[HSE06] monoclinic SnThK2S4 in P2/m, on the lattice of Rb2ThSnS4: calculated smallest direct gap = 2.369 eV
[OFR2] orthorhombic InZn2AgSr in Imm2: density of states within about 0.2 eV of the Fermi level = 0.518 states/eV per atom
[LDA] wurtsalt ZrZnN2, +3% biaxial strain in the (0001) plane, other dimensions held: energy relative to the unstrained cell = 32.55 meV/atom, mean in-plane stress, positive in tension = 13.76 GPa
[r2SCAN] Lu2Sc3In2N7 in R3m: density = 7.842 g/cm³, mean distance to the nearest neighbour = 2.296 Å, lattice constant a = 3.278 Å, lattice constant c = 55.45 Å, mean distance from the Lu site to its 6 nearest neighbours = 2.329 Å